When HfNb4 in C2/m, monoclinic is calculated with vdW-DF2, the calculated band gap is 0.00 eV.
When Co3CuTaTi in R3m, rhombohedral (uniaxial strain ε = +1.6% along [0001]) is calculated with DFT-HSE06, the volume is 12.4 Å³/atom.
We ran DFT-r2SCAN on ordered AlAs0.75Sb0.25 in I2_12_12_1, orthorhombic and found that its mean electron mass is 0.33 m_e.
We ran r2SCAN+rVV10 on Cl6CoNi in P-31m, trigonal and found that its density of states within about 0.2 eV of the Fermi level is 0.464 states/eV per atom, its spin polarisation near the Fermi level is 99.38 % and its largest spin moment on one atom is 1.014 μB.
When Nb2Mn in P-3m1 is calculated with PET-OMat-S (machine-learned potential), the lowest optical phonon at the zone centre (negative if imaginary) is 172.4 cm⁻¹.
When ordered Hf0.75Ti0.25O2 in R-3m, rhombohedral is calculated with WC, the mean electron mass is 2.30 m_e.
We ran DFT-r2SCAN on AlB5N3P3 in Cm, monoclinic and found that its mean distance from the Al site to its 5 nearest neighbours is 2.139 Å.
We ran PET-OMat-S (machine-learned potential) on KS2V in R3m, rhombohedral and found that its lowest optical phonon at the zone centre (negative if imaginary) is 106.9 cm⁻¹.